{"compound": "Ta5W3", "space_group": "P4/mmm", "method": "PET-OMAD-S (machine-learned potential)", "volume [Å³ per atom]": 16.8}
{"compound": "Al2GaScN4", "space_group": "P3m1", "method": "DFT (r2SCAN)", "hole mass (harmonic mean over directions) [m_e]": 0.842}